First-principles data

r2SCAN+rVV10 gives hexagonal Zr2PCl2 [No. 194] an enthalpy of formation of -1.75 eV/atom.
HSE06 hybrid DFT predicts that hexagonal Cs3KHBr5 [No. 176] has a calculated minimum vertical gap between the valence and conduction bands of 5.70 eV.